Computed values

formula; space group; theory; result
orthorhombic CsK2AuO2; Pnma; DFT-r2SCAN; "b-axis hole mass mh,b 15 m_e; mh* along a 17 m_e; mh* along c 20 m_e"
Zr2S3; C2/m; DFT-r2SCAN; "imaginary part of the interband dielectric function at 0.5 eV 4.3; imaginary part of the interband dielectric function at 0.75 eV 6.5; imaginary part of the interband dielectric function at 1 eV 21; imaginary part of the interband dielectric function at 1.25 eV 20; imaginary part of the interband dielectric function at 1.5 eV 14; imaginary part of the interband dielectric function at 2 eV 4.3"
cubic Th3Ni3Sn4; I-43d; DFT-r2SCAN; "average Bader charge of Th 1.61 e; average Bader charge of Ni -0.89 e; average Bader charge of Sn -0.54 e"
Li2ThSnSe4; P2/m; r2SCAN+rVV10 shifted to the HSE06 gap; "calculated onset–gap separation (E_onset − E_gap) 1.11 eV; direct-transition absorption onset at α = 10 × 10⁴ cm⁻¹ 2.58 eV; optical absorption coefficient for vertical transitions at a wavelength of 589 nm 0.44 per μm; photovoltaic efficiency limit of a 0.5 μm film from direct optical transitions 10.4 %"
monoclinic CeBr4; C2/m; DFT-r2SCAN; r2SCAN band gap before spin-orbit correction 1.10 eV
tetragonal SrCa2LaCo; P4/mmm; DFT-r2SCAN; "Ca quadrupolar coupling magnitude 4.15 MHz; highest nuclear quadrupole resonance frequency of calcium 0.888 MHz; Vzz(La) 2.59 ×10²¹ V/m²; EFG asymmetry parameter η at the La site 0.00; La quadrupolar coupling magnitude 12.9 MHz; highest nuclear quadrupole resonance frequency of lanthanum 2.77 MHz"
monoclinic C2H6P2S6; P21/c; r2SCAN+rVV10; "Vzz(C) 3.10 ×10²¹ V/m²; EFG asymmetry parameter η at the C site 0.03; Vzz(P) -4.12 ×10²¹ V/m²; EFG asymmetry parameter η at the P site 0.28"
monoclinic C10H10N8; P21/c; r2SCAN+rVV10; "electron effective mass along the b axis 0.57 m_e; electron m* at 6° relative to the a–b plane normal 1.9 m_e; conduction-band effective mass at 6° from the a axis 6.1 m_e"